Cr2NbC3 (P-62m), at 10 GPa | r²SCAN | density of electronic states g(E) within roughly 0.2 eV on either side of the Fermi level: 0.530 states/eV per atom